Crystal & System & Functional & Remark & Core-level C 1s binding-energy shift (relative to C bonded to 3 H and N in gaseous Hf(NEtMe)4, a mean over 4 such atoms) [eV] & Initial-state part of the C 1s shift (relative to C bonded to 3 H and N in gaseous Hf(NEtMe)4, a mean over 4 such atoms) [eV] & Final-state (screening) part of the C 1s shift (relative to C bonded to 3 H and N in gaseous Hf(NEtMe)4, a mean over 4 such atoms) [eV] \\
\hline
α-quartz SiO2(0001) with Si–O–Si bridges closing the surface and no hydroxyls & C atom (in C3H8N; bonded to 3 H and N) of the adsorbed product of the step Hf(NEtMe)4 → Hf(NEtMe)3* + NEtMe*, surface coverage 0.70 nm⁻² & r2SCAN ΔSCF on r2SCAN+rVV10 geometries & not checked against measurements; the product may have lower forms & 0.82 & 1.49 & -0.67 \\